Computed values

amorphous SiO2 slab bearing 4.1 OH per square nanometer of surface, band of the bend of CH bonded to two C (the 3rd highest in wavenumber of 6 such; 2 modes per cell) at the reacting site after the step O-H* + SiPh(OMe)3 → O-SiPh(OMe)2* + MeOH, in-plane cell area of 1.5 nm²; DFT (PBEsol) (remark: not checked against measurements; one small patch, and a learned potential made the glass; the product may have lower forms); infrared intensity per cell for polarization perpendicular to the surface: 14 km/mol